With r2SCAN, we obtain for the (120) surface of ZrVFe (Amm2) a surface energy per unit area of 2.3 J/m2.

Calculations on a monoclinic SiCCl3F3(110) slab (C2/m) with r2SCAN yield a surface energy per unit area of 0.0 J/m2.

With r2SCAN, we obtain for a tetragonal BaZnBiAs(101) slab (I4/mmm) (remark: perhaps lowered by a distortion) a surface energy per unit area of 0.5 J/m2.

Calculations on a triclinic MgC20N2F28(001) slab (P-1) with r2SCAN+rVV10 yield a surface energy per unit area of 0.1 J/m2.

With r2SCAN, we obtain for an orthorhombic ordered MgTe0.75S0.25(122) slab (Pmm2) a surface energy per unit area of 0.4 J/m2.

With r2SCAN, we obtain for a rhombohedral InAsTe3(11-20) slab (R3m) a surface energy per unit area of 0.2 J/m2.

Calculations on a rhombohedral Ga2Ti5N3(01-12) slab (R-3m) with r2SCAN yield a surface energy per unit area of 1.7 J/m2.

Calculations on the (131) surface of Ra5YO6 (C2/m) with r2SCAN yield a surface energy per unit area of 0.3 J/m2.

With r2SCAN, we obtain for a tetragonal BiTh2N2(105) slab (I4/mmm) a surface energy per unit area of 1.0 J/m2.

Calculations on the (0001) surface of Na2NbI6 (R-3) with r2SCAN+rVV10 yield a surface energy per unit area of 0.1 J/m2.

With r2SCAN, we obtain for the (010) surface of Hf2TiN (C2221) a surface energy per unit area of 2.4 J/m2.

With r2SCAN, we obtain for a monoclinic Ni3RhSi4(011) slab (Pm) (without spin polarization) a surface energy per unit area of 1.7 J/m2.

Calculations on a hexagonal ordered Cs0.25K0.75(0001) slab (P63/mmc) with r2SCAN+rVV10 yield a surface energy per unit area of 0.1 J/m2.

Calculations on an orthorhombic La9Ni5O19(001) slab (Pmma) with r2SCAN yield a surface energy per unit area of 1.1 J/m2.

With r2SCAN+rVV10, we obtain for a rhombohedral LiSnBr3(10-10) slab (R3c) a surface energy per unit area of 0.3 J/m2.

With r2SCAN, we obtain for a hexagonal Ni2Ga(11-23) slab (P63/mmc) (without spin polarization) a surface energy per unit area of 2.0 J/m2.